{"formula": "rutile WO2", "sg": "P42/mnm", "case": "+2.4% biaxial strain in the (001) plane", "xc": "TPSS", "remark": "doubtful", "near-Fermi-level density of states (DOS, window half-width ≈ 0.2 eV) [states/eV per atom]": 0.231}
{"formula": "Sn3GeSi2N8", "sg": "Pm", "case": "+1% biaxial strain in the (100) plane", "xc": "DFT (PBE)", "remark": "doubtful", "hole conductivity effective mass (directional harmonic mean) [m₀]": 2.098}
{"formula": "Ba2RuNbO6", "sg": "P4/mmm", "case": "-1.5% biaxial strain in the (110) plane", "xc": "DFT (PBEsol)", "ε_zz (z normal to the (110) plane) [%]": 1.123}
{"formula": "AuPb4", "sg": "Ccce", "case": "+5.4% shear strain between [100] and [001]", "xc": "MACE-MPA-0 (machine-learned potential)", "ΔE vs. the undeformed cell [meV atom⁻¹]": 3.096, "shearing stress (τ) [GPa]": 0.619}